First-principles data

[r2SCAN] Nd2SbTe5 (#38): spin polarization of the current (negative for minority spin) = 0.00 %, lowest plasma frequency ω_p along any direction = 0.96 eV, largest principal value of the plasma frequency tensor = 5.42 eV, ρ_0λ = 25.2 10⁻¹⁶ Ω m², (ρλ)_min (best transport axis) = 16.9 10⁻¹⁶ Ω m², product of bulk resistivity and mean free path along the least favourable axis = 161.8 10⁻¹⁶ Ω m²
[r2SCAN] KTa2RuTe3 (#11): spin polarization of the current (negative for minority spin) = 0.00 %, lowest plasma frequency ω_p along any direction = 0.13 eV, highest plasma energy ħω_p calculated with r2SCAN = 2.62 eV, ρ_0λ = 77.1 10⁻¹⁶ Ω m², (ρλ)_min (best transport axis) = 26.0 10⁻¹⁶ Ω m², rms electron velocity at the Fermi level = 3.37 10⁵ m/s
[r2SCAN] TiTaC2 (P4/mmm): spin polarization of the current (negative for minority spin) = 0.00 %, lowest plasma frequency ω_p along any direction = 6.30 eV, largest principal value of the plasma frequency tensor = 6.39 eV, ρ_0λ = 9.6 10⁻¹⁶ Ω m², (ρλ)_min (best transport axis) = 9.4 10⁻¹⁶ Ω m², product of bulk resistivity and mean free path along the least favourable axis = 9.6 10⁻¹⁶ Ω m²
[r2SCAN] Ti6CuAg2 (#139): spin polarization of the current (negative for minority spin) = 0.00 %, lowest plasma frequency ω_p along any direction = 2.22 eV, largest principal value of the plasma frequency tensor = 3.22 eV, ρ_0λ = 20.0 10⁻¹⁶ Ω m², (ρλ)_min (best transport axis) = 16.6 10⁻¹⁶ Ω m², product of bulk resistivity and mean free path along the least favourable axis = 33.2 10⁻¹⁶ Ω m²
[r2SCAN] CuS2 (R3m): spin polarization of the current (negative for minority spin) = 0.00 %, lowest plasma frequency ω_p along any direction = 3.67 eV, largest principal value of the plasma frequency tensor = 4.13 eV, ρ_0λ = 15.5 10⁻¹⁶ Ω m², (ρλ)_min (best transport axis) = 14.7 10⁻¹⁶ Ω m², product of bulk resistivity and mean free path along the least favourable axis = 17.3 10⁻¹⁶ Ω m²
[r2SCAN+rVV10] Hg4Sb2ONF12 (#216): spin polarization of the current (negative for minority spin) = 0.00 %, rms electron velocity at the Fermi level = 6.01 10⁵ m/s, lowest plasma frequency ω_p along any direction = 2.34 eV, ρ_0λ = 56.5 10⁻¹⁶ Ω m², (ρλ)_min (best transport axis) = 56.5 10⁻¹⁶ Ω m², product of bulk resistivity and mean free path along the least favourable axis = 56.5 10⁻¹⁶ Ω m²
[r2SCAN+rVV10] Nd2BiO2 (#139): spin polarization of the current (negative for minority spin) = 0.00 %, rms electron velocity at the Fermi level = 11.07 10⁵ m/s, lowest plasma frequency ω_p along any direction = 0.24 eV, ρ_0λ = 27.9 10⁻¹⁶ Ω m², (ρλ)_min (best transport axis) = 18.6 10⁻¹⁶ Ω m², largest principal value of the plasma frequency tensor = 5.40 eV
[r2SCAN+rVV10] Ba2TaNbO6 (#225): spin polarization of the current (negative for minority spin) = 0.00 %, rms electron velocity at the Fermi level = 6.98 10⁵ m/s, lowest plasma frequency ω_p along any direction = 4.76 eV, ρ_0λ = 15.1 10⁻¹⁶ Ω m², (ρλ)_min (best transport axis) = 15.1 10⁻¹⁶ Ω m², product of bulk resistivity and mean free path along the least favourable axis = 15.1 10⁻¹⁶ Ω m²
[r2SCAN] Zr5NCl3 (#164): spin polarization of the current (negative for minority spin) = 0.00 %, lowest plasma frequency ω_p along any direction = 0.01 eV, largest principal value of the plasma frequency tensor = 2.02 eV, ρ_0λ = 41.7 10⁻¹⁶ Ω m², (ρλ)_min (best transport axis) = 27.8 10⁻¹⁶ Ω m², rms electron velocity at the Fermi level = 1.88 10⁵ m/s
[r2SCAN] SnBi4As3 (#160): spin polarization of the current (negative for minority spin) = 0.00 %, lowest plasma frequency ω_p along any direction = 2.68 eV, largest principal value of the plasma frequency tensor = 2.72 eV, ρ_0λ = 44.3 10⁻¹⁶ Ω m², (ρλ)_min (best transport axis) = 43.6 10⁻¹⁶ Ω m², product of bulk resistivity and mean free path along the least favourable axis = 44.6 10⁻¹⁶ Ω m²
[r2SCAN] Au4Be2Bi (#63): spin polarization of the current (negative for minority spin) = 0.00 %, lowest plasma frequency ω_p along any direction = 4.79 eV, largest principal value of the plasma frequency tensor = 6.49 eV, ρ_0λ = 13.2 10⁻¹⁶ Ω m², (ρλ)_min (best transport axis) = 11.3 10⁻¹⁶ Ω m², product of bulk resistivity and mean free path along the least favourable axis = 19.6 10⁻¹⁶ Ω m²
[r2SCAN] TaNb2B2 (P4/mbm): spin polarization of the current (negative for minority spin) = 0.00 %, lowest plasma frequency ω_p along any direction = 4.12 eV, largest principal value of the plasma frequency tensor = 5.47 eV, ρ_0λ = 15.2 10⁻¹⁶ Ω m², (ρλ)_min (best transport axis) = 11.2 10⁻¹⁶ Ω m², product of bulk resistivity and mean free path along the least favourable axis = 18.4 10⁻¹⁶ Ω m²
[r2SCAN+rVV10] CaInSe2 (#227): spin polarization of the current (negative for minority spin) = -38 %, rms electron velocity at the Fermi level = 2.85 10⁵ m/s, lowest plasma frequency ω_p along any direction = 2.01 eV, ρ_0λ = 38.6 10⁻¹⁶ Ω m², (ρλ)_min (best transport axis) = 38.6 10⁻¹⁶ Ω m², product of bulk resistivity and mean free path along the least favourable axis = 38.6 10⁻¹⁶ Ω m²
[r2SCAN] ordered Zr0.5Ti0.5 (#187): spin polarization of the current (negative for minority spin) = -11 %, lowest plasma frequency ω_p along any direction = 2.57 eV, largest principal value of the plasma frequency tensor = 2.83 eV, ρ_0λ = 18.5 10⁻¹⁶ Ω m², (ρλ)_min (best transport axis) = 17.3 10⁻¹⁶ Ω m², product of bulk resistivity and mean free path along the least favourable axis = 21.4 10⁻¹⁶ Ω m²
[r2SCAN+rVV10] K3BaHf2W2O12 (#115): spin polarization of the current (negative for minority spin) = 0.00 %, rms electron velocity at the Fermi level = 4.51 10⁵ m/s, lowest plasma frequency ω_p along any direction = 2.69 eV, ρ_0λ = 30.5 10⁻¹⁶ Ω m², (ρλ)_min (best transport axis) = 30.1 10⁻¹⁶ Ω m², product of bulk resistivity and mean free path along the least favourable axis = 30.7 10⁻¹⁶ Ω m²
[r2SCAN] AuHg3 (#221): spin polarization of the current (negative for minority spin) = 0.00 %, lowest plasma frequency ω_p along any direction = 7.89 eV, largest principal value of the plasma frequency tensor = 7.89 eV, ρ_0λ = 9.7 10⁻¹⁶ Ω m², (ρλ)_min (best transport axis) = 9.7 10⁻¹⁶ Ω m², product of bulk resistivity and mean free path along the least favourable axis = 9.7 10⁻¹⁶ Ω m²
[r2SCAN] Mo3Te3I (#148): spin polarization of the current (negative for minority spin) = 0.00 %, lowest plasma frequency ω_p along any direction = 1.11 eV, largest principal value of the plasma frequency tensor = 1.28 eV, ρ_0λ = 71.2 10⁻¹⁶ Ω m², (ρλ)_min (best transport axis) = 56.8 10⁻¹⁶ Ω m², product of bulk resistivity and mean free path along the least favourable axis = 81.6 10⁻¹⁶ Ω m²
[r2SCAN] CdIn4Sn (Cmmm): spin polarization of the current (negative for minority spin) = 0.00 %, lowest plasma frequency ω_p along any direction = 8.38 eV, largest principal value of the plasma frequency tensor = 8.62 eV, ρ_0λ = 9.4 10⁻¹⁶ Ω m², (ρλ)_min (best transport axis) = 9.2 10⁻¹⁶ Ω m², product of bulk resistivity and mean free path along the least favourable axis = 9.7 10⁻¹⁶ Ω m²
[r2SCAN+rVV10] beta-brass (CuZn): spin polarization of the current (negative for minority spin) = 0.00 %, rms electron velocity at the Fermi level = 14.15 10⁵ m/s, lowest plasma frequency ω_p along any direction = 9.97 eV, ρ_0λ = 7.0 10⁻¹⁶ Ω m², (ρλ)_min (best transport axis) = 7.0 10⁻¹⁶ Ω m², product of bulk resistivity and mean free path along the least favourable axis = 7.0 10⁻¹⁶ Ω m²
[r2SCAN+rVV10] Sb3Se4 (#12): spin polarization of the current (negative for minority spin) = 0.00 %, rms electron velocity at the Fermi level = 5.32 10⁵ m/s, lowest plasma frequency ω_p along any direction = 0.91 eV, ρ_0λ = 56.0 10⁻¹⁶ Ω m², (ρλ)_min (best transport axis) = 31.3 10⁻¹⁶ Ω m², product of bulk resistivity and mean free path along the least favourable axis = 221.4 10⁻¹⁶ Ω m²
[r2SCAN] ScNb (#221): spin polarization of the current (negative for minority spin) = 0.00 %, lowest plasma frequency ω_p along any direction = 5.14 eV, largest principal value of the plasma frequency tensor = 5.14 eV, ρ_0λ = 9.2 10⁻¹⁶ Ω m², (ρλ)_min (best transport axis) = 9.2 10⁻¹⁶ Ω m², product of bulk resistivity and mean free path along the least favourable axis = 9.2 10⁻¹⁶ Ω m²
[r2SCAN] Sb5Te4 (#164): spin polarization of the current (negative for minority spin) = 0.00 %, lowest plasma frequency ω_p along any direction = 3.06 eV, largest principal value of the plasma frequency tensor = 4.39 eV, ρ_0λ = 22.0 10⁻¹⁶ Ω m², (ρλ)_min (best transport axis) = 18.6 10⁻¹⁶ Ω m², product of bulk resistivity and mean free path along the least favourable axis = 34.4 10⁻¹⁶ Ω m²
[r2SCAN] Cd2Sn2Sb3 (#166): spin polarization of the current (negative for minority spin) = 0.00 %, lowest plasma frequency ω_p along any direction = 2.94 eV, largest principal value of the plasma frequency tensor = 3.99 eV, ρ_0λ = 24.8 10⁻¹⁶ Ω m², (ρλ)_min (best transport axis) = 21.5 10⁻¹⁶ Ω m², product of bulk resistivity and mean free path along the least favourable axis = 35.8 10⁻¹⁶ Ω m²
[r2SCAN] YSbTe4 (#49): spin polarization of the current (negative for minority spin) = 0.00 %, lowest plasma frequency ω_p along any direction = 0.86 eV, largest principal value of the plasma frequency tensor = 7.31 eV, ρ_0λ = 18.9 10⁻¹⁶ Ω m², (ρλ)_min (best transport axis) = 12.4 10⁻¹⁶ Ω m², product of bulk resistivity and mean free path along the least favourable axis = 595.4 10⁻¹⁶ Ω m²